Calculated properties

We ran PBEsol on the (11-20) surface of rhombohedral AlBN2 [R3m] (5.7 Å thick) and found that its γ_surf is 0.9 J/m^2.

When the (100) surface of monoclinic Hf2VC3 [C2/m] (20.3 Å thick) is calculated with PBE, the γ_surf is 1.4 J/m^2.

We ran PET-OMAD-S (machine-learned potential) on the (100) surface of monoclinic CoNiSi2 [P21] (8.9 Å thick) and found that its γ_surf is 2.1 J/m^2.

When the (11-20) surface of CdMnS2 [R3m] (8.2 Å film) is calculated with PBE (remark: not the ground state), the γ_surf is 0.4 J/m^2.

When the (101) surface of tetragonal CuO [P42/mmc] (5.0 Å thick) is calculated with r²SCAN (remark: doubtful: it includes the strain energy of another functional's geometry), the γ_surf is 0.7 J/m^2.

When the (110) surface of tetragonal CuTlSe2 [I-42d] (8.3 Å thick) is calculated with PBEsol, the γ_surf is 0.4 J/m^2.

We ran PBEsol on the (11-20) surface of trigonal InBP2 [P3m1] (5.4 Å thick) and found that its γ_surf is 0.3 J/m^2.

When the (111) surface of L12 PtAu3 (9.3 Å thick) is calculated with PBEsol, the γ_surf is 1.2 J/m^2.